Task: estimate the DFT (r2SCAN) result for cubic Mn1 Nb1 Ru1 Si1 (space group No. 216).
Answer: B0 263 GPa

Q: What does r2SCAN+rVV10 give for C5H7AgO2 (space group P21/c)?
A: The B0 is 20 GPa.

Q: What does DFT (r2SCAN) give for Ba3Sr2CaO6 (space group C2/m)?
A: The B0 is 85 GPa.

Q: What does r2SCAN+U give for clinopyroxene NaGe2VO6?
A: The B0 is 98 GPa.

Task: estimate the r2SCAN+rVV10 result for Al2Te2Se (space group Imm2).
Answer: B0 30 GPa

Q: What does DFT (r2SCAN) give for cubic Co3 Sn7 (space group No. 229)?
A: The B0 is 104 GPa.

Q: What does r2SCAN+rVV10 give for monoclinic Mn2 Se3 Ti1 (space group No. 6)?
A: The B0 is 42 GPa.

Task: estimate the DFT (r2SCAN) result for hexagonal Cu1 S7 Sn1 Tb3 (space group No. 173).
Answer: B0 65 GPa

Q: What does DFT (r2SCAN) give for PdCu4 (space group P42/m)?
A: The B0 is 168 GPa.

Q: What does DFT (r2SCAN) give for orthorhombic N2 Si1 Sr2 (space group No. 64)?
A: The B0 is 70 GPa.

Q: What does DFT (r2SCAN) give for Y2ZrAs3 (space group I4/mmm)?
A: The B0 is 95 GPa.

Q: What does DFT (r2SCAN) give for tetragonal Au2 V1 Zn1 (space group No. 123)?
A: The B0 is 139 GPa.